Simulation summary

Calculations on Ga2Hf5O16Sc2 in C2/m, #12 with r2SCAN0 yield a magnetic moment of 0.0 μB/atom.